Computed values

## reaction Ti(CH3CH(CH3)O)(NH3)* → Ti(CH3CH(CH3)O)(NH2)* + H* on N/Ti-terminated TiN(100)
harmonic transition-state theory on r²SCAN+rVV10//rev-vdW-DF2 results
remark: the same calculation in rev-vdW-DF2 missed its lab check on barriers; the barrier may be too low, as DFT didn't follow the whole path
log10 kf(200 °C) in s⁻¹: 10.0
log10 kf(300 °C) in s⁻¹: 10.5
log10 kf(400 °C) in s⁻¹: 10.8
log10 of the reverse rate coefficient in s⁻¹ per surface site at 300 °C, for unit coverages of the reacting species: 0.1

## gaseous AlMe2(OtBu), name: (tert-butoxo)dimethylaluminium
r²SCAN-D4//ωB97X-D3(BJ) results
remark: not checked against measurements
vertical IP: 8.80 eV
adiabatic ionization potential: 8.56 eV

## sapphire (Al₂O₃), (C_{Al}–F_{O}) defect complex, charge 0
DFT-r2SCAN results
QTAIM charge of a single O atom 4.4 Å away from the defect centre: -1.67 e

## the reaction Rh(cod)(Cp)* → Rh(cod)* + (Cp)* on Rh(111) precovered with 10.2 H per nm², 1.57 nm² cell, cod: 1,5-cyclooctadiene
harmonic transition-state theory on optB88-vdW//rev-vdW-DF2 results
remark: the same calculation in rev-vdW-DF2 missed its lab check on clean surfaces' barriers; the saddle is mainly another motion than the bond's breaking; may be too fast, as any rise to the separated fragments isn't counted
log10 kf(200 °C) in s⁻¹: 5.7
log10 kf(300 °C) in s⁻¹: 6.9
log10 kf(400 °C) in s⁻¹: 7.7